Computed values

r²SCAN+rVV10 run on Hg₃PuSe₂Cl₆ (space group C2/m, No. 12) finished: sizes of spin moments (with spin-orbit coupling, Pu) = 3.67 μB
r²SCAN+U run on Tl-2212 (Tl₂Ba₂CaCu₂O₈) finished: sizes of spin moments (with spin-orbit coupling, Cu) = 0.55 μB
r²SCAN run on Sr₂PtCmO₆ (space group P2₁/c, No. 14) finished: sizes of spin moments (with spin-orbit coupling, Pt) = 0.11 μB, sizes of spin moments (with spin-orbit coupling, Cm) = 5.69 μB, net spin moment (with spin-orbit coupling) = 5.91 μB per formula unit
r²SCAN+rVV10 run on UBrClF (space group R3m, No. 160) finished: sizes of spin moments (with spin-orbit coupling, U) = 2.38 μB